First-principles data

Task: estimate the r²SCAN result for Co(Ni)× in CoNiSi₄ (space group R3̄m, No. 166) (24-atom cell, from the pure elements).
Answer: E_form -0.12 eV

Q: What does MACE-MPA-0 (machine-learned potential) give for a sheet of YBiO2Cl2?
A: The E_f is -2.31 eV/atom.

Task: estimate the r²SCAN result for the (110) surface of AgCoAl (space group I4mm) (8.2 Å film).
Answer: electron work function 4.68 eV

Q: What does HSE06@PBE give for LiCaN (space group Pnma)?
A: The theoretical min. direct gap is 2.451 eV.